At the r2SCAN level, ordered Sn0.1Ge0.1Si0.8 (space group #160) shows a ΔEf of 0.1 eV per atom. According to r2SCAN+D3(BJ), LaHBrI (space group #160) (remark: without LO-TO splitting) has a highest optical phonon frequency at Γ of 938 1/cm. According to r2SCAN+D3(BJ), Mo3S3SeTe2 (space group #8) has a V/N of 21 Å3/atom. At the SevenNet-l3i5 (machine-learned potential) level, YCuSnSe2S (space group Cc) shows a V/N of 24 Å3/atom. At the r2SCAN level, GaIn2N2As (space group #156) (same cell size and shape as In2AlN2As) shows a lowest q = 0 optical phonon frequency ν_opt (minus sign if imaginary) of 23.91 1/cm. At the WC level, MnKCsF2Cl4 (space group #119) (remark: doubtful: the cell and its end members may not have kept one structure) shows an energy relative to the composition-weighted average of Cs2MnF2Cl4 and K2MnF2Cl4 in their I4/mmm forms of 8.740 meV/atom. At the LDA level, PtMo (space group #51) shows a theoretical VBM–CBM gap of 0.0 eV. At the HSE06 level, CuAuMnGeSe4 (space group I-4) shows a ΔEf of -0.4 eV per atom. According to r2SCAN, Nb3Zr4 (space group #139) (same cell size and shape as Ta4Nb3) (remark: without LO-TO splitting) has a highest optical phonon frequency at Γ of 207 1/cm. According to HSE06, KLaTi2O6 (space group C2/m) has a V/N of 17 Å3/atom. According to PBEsol, Sn2InPdBa (space group #107) has an electronic density of states near the Fermi level (within about 0.2 eV) of 0.371 states/eV per atom, a G_VRH of 26.52 GPa, a Hill Young's modulus EH of 69.58 GPa, an elastic stiffness constant C11 of 99.90 GPa, an elastic stiffness constant C12 of 34.30 GPa and an elastic stiffness constant C13 of 48.12 GPa. At the PBEsol level, TlYGeBr6 (space group #149) shows a θD from elastic constants of 114.9 K. According to PET-OMAD-S (machine-learned potential), Bi2Sc6PS3 (space group #12) has a bulk elastic modulus of 86 GPa. At the PET-MAD-S 1.6 (machine-learned potential) level, InGa2P3 (space group I-4m2) shows a lowest q = 0 optical phonon frequency ν_opt (minus sign if imaginary) of 75.33 1/cm, a mean phonon thermal conductivity κph at a temperature of 300 K of 47.78 W/m-K, a phonon thermal conductivity perpendicular to the c-axis at 300 K of 54.53 W/m-K and an isotropic average of the lattice thermal conductivity tensor at 300 K in the absence of isotopic disorder of 49.93 W/m-K. According to optPBE-vdW, Zn4YAl (space group #191) has a V/N of 18 Å3/atom. According to HSE06, PdNaCsH2 (space group #107) (under biaxial strain of -0.75% in the (001) plane) has a theoretical direct band gap of 1.599 eV.